Simulation summary

Formula & Symmetry & Case & Functional & Remark & Result \\
\hline
Cu2Te & Cmcm & -1% biaxial strain in the (010) plane & mBEEF & - & density of states N(E) averaged over approximately E$_F$ ± 0.2 eV 0.418 states/eV per atom \\
Ba2PtCuSb2 & P-6m2 & +3% biaxial strain in the (0001) plane & TPSS & - & density of states N(E) averaged over approximately E$_F$ ± 0.2 eV 0.536 states/eV per atom \\
SbGa$_3$P$_2$As$_2$ & R3m & - & PBEsol & - & density of states N(E) averaged over approximately E$_F$ ± 0.2 eV 0.343 states/eV per atom \\
YTe & P-6m2 & - & SCAN & - & density of states N(E) averaged over approximately E$_F$ ± 0.2 eV 1.295 states/eV per atom; average Fermi velocity 2.829 10⁵ m/s \\
Mo$_6$Ta & Fmmm & - & HSEsol & - & density of states N(E) averaged over approximately E$_F$ ± 0.2 eV 0.409 states/eV per atom \\
Sn$_4$Ti$_5$Hf & P4/m & - & PBEsol & - & density of states N(E) averaged over approximately E$_F$ ± 0.2 eV 0.895 states/eV per atom \\
Ru$_4$Sc$_3$Sb & R$\bar{3}$m & - & r2SCAN & - & density of states N(E) averaged over approximately E$_F$ ± 0.2 eV 0.611 states/eV per atom \\
La$_4$Ge$_2$SSe & Cmmm & under an applied pressure of 2 GPa & PBEsol & - & density of states N(E) averaged over approximately E$_F$ ± 0.2 eV 0.310 states/eV per atom \\
Sc$_5$SiTe$_4$ & I4/m & (001) in-plane biaxial strain of +1.5% & HSE06 & - & density of states N(E) averaged over approximately E$_F$ ± 0.2 eV 0.507 states/eV per atom; strain energy E$_s$ 4.510 meV/atom; average of the two in-plane principal stresses (tension taken as positive) 1.924 GPa \\
Sn$_2$NbS$_6$ & R$\bar{3}$ & - & rVV10 & - & density of states N(E) averaged over approximately E$_F$ ± 0.2 eV 0.308 states/eV per atom; Voigt–Reuss–Hill shear modulus 19.91 GPa; aggregate Young's modulus Y (VRH) 50.64 GPa; elastic stiffness constant C$_{11}$ 111.6 GPa; elastic stiffness constant C$_{12}$ 34.56 GPa; elastic stiffness constant C$_{13}$ 17.69 GPa \\
HfNb2P & Cmcm & +4.5% biaxial strain in the (001) plane, other dimensions held & HLE17 & - & density of states N(E) averaged over approximately E$_F$ ± 0.2 eV 0.483 states/eV per atom \\
Cu$_3$Zn$_4$ & I4/mmm & uniaxially strained by +1.5% along [110] & PBEsol & - & density of states N(E) averaged over approximately E$_F$ ± 0.2 eV 0.226 states/eV per atom; strain energy E$_s$ 1.421 meV/atom; σ$_{uniaxial}$ (tensile > 0) 2.408 GPa \\
CaGe$_2$P$_2$ & R$\bar{3}$m & (0001) in-plane biaxial strain of -0.8% & LDA & - & density of states N(E) averaged over approximately E$_F$ ± 0.2 eV 0.097 states/eV per atom \\
WHfS$_4$ & C2/m & - & LDA & - & density of states N(E) averaged over approximately E$_F$ ± 0.2 eV 0.458 states/eV per atom \\
Ni$_2$Te & Cmcm & - & optB88-vdW & - & density of states N(E) averaged over approximately E$_F$ ± 0.2 eV 1.106 states/eV per atom \\
InIrCa$_2$O$_6$ & C2/m & same cell size and shape as Sr$_2$IrInO$_6$ & r2SCAN & - & density of states N(E) averaged over approximately E$_F$ ± 0.2 eV 0.422 states/eV per atom; spin polarization near E$_F$ -99.95 %; largest on-site spin moment 1.168 μB \\
CoTa$_2$ & I4/mcm & (110) in-plane biaxial strain of +2% & TM & doubtful: the average over energy may be far from the value at the Fermi level itself, and can even change the other way & density of states N(E) averaged over approximately E$_F$ ± 0.2 eV 0.897 states/eV per atom \\
SnTi$_2$Se$_6$ & P$\bar{3}$1m & [11$\bar{2}$0], [1$\bar{1}$00] shear strain component = +3.6% & r2SCAN+D3(BJ) & - & density of states N(E) averaged over approximately E$_F$ ± 0.2 eV 0.213 states/eV per atom; strain energy E$_s$ 3.166 meV/atom; τ 1.207 GPa \\
AuIn & Pnma & +3.6% uniaxial strain along [100], other dimensions held & r2SCAN+SOC & - & density of states N(E) averaged over approximately E$_F$ ± 0.2 eV 0.313 states/eV per atom; σ$_{uniaxial}$ (tensile > 0) 3.299 GPa \\
Co$_3$RuMoTi & R3m & - & r2SCAN & - & density of states N(E) averaged over approximately E$_F$ ± 0.2 eV 1.528 states/eV per atom \\
tantalum digermanide & P6$_2$22 & - & LDA+SOC & - & density of states N(E) averaged over approximately E$_F$ ± 0.2 eV 0.370 states/eV per atom \\
Hg$_3$Ir$_2$Sc$_3$ & P$\bar{6}$2m & - & LDA (VWN) & - & density of states N(E) averaged over approximately E$_F$ ± 0.2 eV 0.680 states/eV per atom \\
NbHf$_2$S$_5$Te & P3m1 & - & rVV10 & - & density of states N(E) averaged over approximately E$_F$ ± 0.2 eV 0.409 states/eV per atom; Voigt–Reuss–Hill shear modulus 23.21 GPa; aggregate Young's modulus Y (VRH) 57.92 GPa; elastic stiffness constant C$_{11}$ 111.7 GPa; elastic stiffness constant C$_{12}$ 24.31 GPa; elastic stiffness constant C$_{13}$ 14.40 GPa \\
nickel diselenide & C2/m & - & r2SCAN+SOC & - & density of states N(E) averaged over approximately E$_F$ ± 0.2 eV 0.533 states/eV per atom \\